formula & case & method & remark & result \\
\hline
Mn-substituted polar orthorhombic ZrO2 with Mn on 6.25% of cation sites and 3.12% of the O sites vacant to compensate it & stress-free, one quasi-random Zr30Mn2O62 cell, uniform polarization reversal with oxygen crossing the cation planes, through Pbcm & r2SCAN+rVV10 & - & volume per cation site at the transition state 33.29 Å³; computed band gap (at the transition state) 2.11 eV \\
monoclinic Hf0.5Zr0.5O2 (P21/c) alloyed with Ce at 6.25% of the metal sites & clamped to the polar phase's (111) plane at +1% biaxial strain, in its own lowest orientation, one quasi-random Hf15Zr15Ce2O64 cell & r2SCAN+rVV10 & - & V per cation 33.60 Å³; half the trace of the in-plane stress tensor (tensile positive) -4.7 GPa \\
polar o-Hf0.5Zr0.5O2 co-doped with cation-site Y (6.25%) and anion-site F (3.12%) & stress-free, one quasi-random Hf15Zr15Y2O62F2 cell, uniform polarization reversal with oxygen crossing the cation planes, through Pbcm & r2SCAN+rVV10 & - & volume per cation site at the transition state 33.13 Å³; computed band gap (at the transition state) 4.71 eV \\
wurtzite AlN with Zn on 8.33% of the cation sites and Si on 8.33% of the cation sites & (0001) film at -2% biaxial strain, one quasi-random Al40Zn4Si4N48 cell & r2SCAN+rVV10 & - & V per cation 20.16 Å³; c/a ratio 1.659; internal parameter u averaged over the cell 0.3752; half the trace of the in-plane stress tensor (tensile positive) -10.3 GPa \\
polar orthorhombic (Pca21) ZrO2 with Ce on 12.5% of the cation sites & stress-free, one quasi-random Zr28Ce4O64 cell, lowest unconstrained path found for polarization reversal in 32 formula units & r2SCAN+rVV10 & - & volume per cation site at the transition state 34.82 Å³; computed band gap (at the transition state) 2.44 eV \\
Mg-substituted polar orthorhombic ZrO2 with Mg on 3.12% of cation sites and 1.56% of the O sites vacant to compensate it & (111) film at +2% biaxial strain, one quasi-random Zr31MgO63 cell, uniform polarization reversal with oxygen crossing the cation planes, through Pbcm & r2SCAN+rVV10 & - & volume per cation site at the transition state 34.15 Å³; computed band gap (at the transition state) 3.88 eV \\
wurtzite Al0.67Sc0.33N with Mg on 12.5% of the cation sites and compensating vacancies on 4.17% of the N sites & stress-free, one quasi-random Al26Sc16Mg6N46 cell, uniform polarization reversal through the layered hexagonal structure & r2SCAN+rVV10 & - & volume per cation site at the transition state 22.87 Å³; transition-state c/a ratio 1.318; computed band gap (at the transition state) 0.83 eV \\
In-substituted AlN in the layered hexagonal phase, kept flat, with In at 50% cation-site occupancy & stress-free, one quasi-random Al24In24N48 cell & r2SCAN+rVV10 & - & V per cation 24.47 Å³; c/a ratio 1.317 \\
layered hexagonal (held flat) GaN with Sc on 41.7% of the cation sites & clamped to the wurtzite phase's (0001) plane at +1% biaxial strain, one quasi-random Ga28Sc20N48 cell & r2SCAN+rVV10 & - & V per cation 23.11 Å³; c/a ratio 1.399; half the trace of the in-plane stress tensor (tensile positive) -15.0 GPa \\
wurtzite GaN with La on 16.7% of the cation sites & (0001) film at +2% biaxial strain, one quasi-random Ga40La8N48 cell & r2SCAN+rVV10 & - & V per cation 25.99 Å³; c/a ratio 1.556; internal parameter u averaged over the cell 0.3861; half the trace of the in-plane stress tensor (tensile positive) 5.9 GPa \\
Si-doped t-Hf0.5Zr0.5O2 (P42/nmc, 6.25% Si on cation sites) & clamped to the polar phase's (111) plane at +2% biaxial strain, in its own lowest orientation, one quasi-random Hf15Zr15Si2O64 cell & r2SCAN+rVV10 & the tetragonal cell is distorted, and is tetragonal only on average & V per cation 33.74 Å³; half the trace of the in-plane stress tensor (tensile positive) 2.3 GPa \\
Lu,Nb-codoped polar orthorhombic HfO2 (Pca2₁) with 12.5% Lu and 12.5% Nb on the cation sites & stress-free, one quasi-random Hf24Lu4Nb4O64 cell, uniform polarization reversal through the tetragonal structure & r2SCAN+rVV10 & - & volume per cation site at the transition state 33.46 Å³; computed band gap (at the transition state) 3.49 eV \\
polar orthorhombic Hf0.5Zr0.5O2 (space group Pca2₁) & (111) film at +1% biaxial strain, one quasi-random Hf16Zr16O64 cell, lowest unconstrained path found for polarization reversal in 32 formula units & r2SCAN+rVV10 & - & volume per cation site at the transition state 33.65 Å³; computed band gap (at the transition state) 4.60 eV \\
polar orthorhombic (space group No. 29) ZrO2 co-substituted with Al (6.25% of cation sites) and Gd (6.25% of cation sites) plus compensating O-site vacancies (3.12% of O sites) & stress-free, one quasi-random Zr28Al2Gd2O62 cell & r2SCAN+rVV10 & a more distorted form of the stress-free polar phase is lower & V per cation 34.15 Å³; average anion off-centering along the polar direction, relative to the fluorite sites 0.233 Å \\
polar o-ZrO2 co-doped with cation-site La (12.5%) and anion-site F (6.25%) & stress-free, one quasi-random Zr28La4O60F4 cell & r2SCAN+rVV10 & - & V per cation 35.63 Å³; average anion off-centering along the polar direction, relative to the fluorite sites 0.260 Å \\
GaN in the B4 (wurtzite) structure & (0001) film at -2% biaxial strain, lowest unconstrained path found for polarization reversal in 48 formula units & r2SCAN+rVV10 & - & volume per cation site at the transition state 22.42 Å³; transition-state c/a ratio 1.716; computed band gap (at the transition state) 2.44 eV \\
monoclinic Hf0.5Zr0.5O2 (P21/c) alloyed with Ti at 12.5% of the metal sites & clamped to the polar phase's (001) plane at 0% biaxial strain, in its own lowest orientation, one quasi-random Hf14Zr14Ti4O64 cell & r2SCAN+rVV10 & - & V per cation 33.77 Å³; half the trace of the in-plane stress tensor (tensile positive) 0.1 GPa \\
ZrO2 in the tetragonal P42/nmc phase with 6.25% aluminum and 6.25% tantalum substitution on the cation sublattice & clamped to the polar phase's (001) plane at -2% biaxial strain, in its own lowest orientation, one quasi-random Zr28Al2Ta2O64 cell & r2SCAN+rVV10 & the tetragonal cell is distorted, and is tetragonal only on average & V per cation 32.51 Å³; half the trace of the in-plane stress tensor (tensile positive) -8.9 GPa \\
Ce-doped orthorhombic Pbcn HfO2 with 6.25% of cation sites doped & clamped to the polar phase's (001) plane at -3% biaxial strain, in its own lowest orientation, one quasi-random Hf30Ce2O64 cell & r2SCAN+rVV10 & - & V per cation 36.08 Å³; half the trace of the in-plane stress tensor (tensile positive) -6.5 GPa \\
rock-salt AlN co-doped with 25 at.% Ca and 25 at.% Ti (cation basis) & stress-free, one quasi-random Al24Ca12Ti12N48 cell & r2SCAN+rVV10 & - & V per cation 20.35 Å³ \\
cubic zinc-blende Al0.67Sc0.33N with 16.7% of the cations substituted by Ga & stress-free, one quasi-random Al24Sc16Ga8N48 cell & r2SCAN+rVV10 & - & V per cation 23.57 Å³ \\
rock-salt Ga0.75Sc0.25N doped with 12.5 at.% In (cation basis) & stress-free, one quasi-random Ga30Sc12In6N48 cell & r2SCAN+rVV10 & - & V per cation 20.58 Å³ \\
charge-compensated Sc-doped tetragonal ZrO2 (P42/nmc) with Sc on 6.25% of cation sites and vacancies on 1.56% of O sites & clamped to the polar phase's (111) plane at -2% biaxial strain, in its own lowest orientation, one quasi-random Zr30Sc2O63 cell & r2SCAN+rVV10 & - & V per cation 33.26 Å³; half the trace of the in-plane stress tensor (tensile positive) -2.3 GPa \\
Y-substituted polar orthorhombic Hf0.5Zr0.5O2 with Y on 6.25% of cation sites and 1.56% of the O sites vacant to compensate it & clamped to the polar phase's (111) plane at 0% biaxial strain, in its own lowest orientation, one quasi-random Hf15Zr15Y2O63 cell & r2SCAN+rVV10 & - & V per cation 33.88 Å³; half the trace of the in-plane stress tensor (tensile positive) 0.2 GPa \\
rock-salt AlN co-doped with 16.7 at.% Zn and 16.7 at.% Ti (cation basis) & stress-free, one quasi-random Al32Zn8Ti8N48 cell & r2SCAN+rVV10 & - & V per cation 17.52 Å³ \\
polar orthorhombic (Pca21) HfO2 with Sr on 3.12% of the cation sites and compensating vacancies on 1.56% of the O sites & (111) film at +3% biaxial strain, one quasi-random Hf31SrO63 cell, lowest unconstrained path found for polarization reversal in 32 formula units & r2SCAN+rVV10 & - & volume per cation site at the transition state 34.37 Å³; computed band gap (at the transition state) 4.54 eV \\
Ca-substituted polar orthorhombic HfO2 with Ca on 3.12% of cation sites and 1.56% of the O sites vacant to compensate it & (001) film at -1% biaxial strain, one quasi-random Hf31CaO63 cell & r2SCAN+rVV10 & - & V per cation 32.83 Å³; average anion off-centering along the polar direction, relative to the fluorite sites 0.284 Å; half the trace of the in-plane stress tensor (tensile positive) -4.9 GPa \\
calcium and titanium co-doped AlN, hexagonal BN-like polymorph with planarity enforced, 8.33% and 8.33% of cation sites respectively & stress-free, one quasi-random Al40Ca4Ti4N48 cell & r2SCAN+rVV10 & - & V per cation 20.68 Å³; c/a ratio 1.258 \\
charge-compensated Sr-doped tetragonal Hf0.5Zr0.5O2 (P42/nmc) with Sr on 3.12% of cation sites and vacancies on 1.56% of O sites & clamped to the polar phase's (111) plane at 0% biaxial strain, in its own lowest orientation, one quasi-random Zr16Hf15SrO63 cell & r2SCAN+rVV10 & - & V per cation 33.55 Å³; half the trace of the in-plane stress tensor (tensile positive) -0.3 GPa \\
rock-salt GaN co-doped with 16.7 at.% Ca and 16.7 at.% Hf (cation basis) & stress-free, one quasi-random Ga32Ca8Hf8N48 cell & r2SCAN+rVV10 & - & V per cation 23.05 Å³ \\
wurtzite-structure Al0.75Sc0.25N with 6.25% cation-site occupancy by germanium and 2.08% charge-compensating metal-site vacancies & stress-free, one quasi-random Al32Sc12Ge3N48 cell, uniform polarization reversal through the layered hexagonal structure & r2SCAN+rVV10 & - & volume per cation site at the transition state 21.37 Å³; transition-state c/a ratio 1.271; computed band gap (at the transition state) 2.41 eV \\
Sn-doped polar orthorhombic (Pca2_1) HfO2 with Sn on 3.12% of the cation sites and uncompensated vacancies on 3.12% of the O sites & stress-free, one quasi-random Hf31SnO62 cell & r2SCAN+rVV10 & - & V per cation 33.13 Å³; average anion off-centering along the polar direction, relative to the fluorite sites 0.255 Å \\